First-principles data

crystal & symmetry & case & method & result \\
\hline
V6CrFe & Cmmm & at 5 GPa & optB86b-vdW & DOS near EF (about ±0.2 eV) 1.099 states/eV per atom \\
cesium niobium oxide (Cs3NbO4) & I-42m, #121 & - & hybrid DFT (HSE06) & formation energy from the elements -2.2 eV per atom \\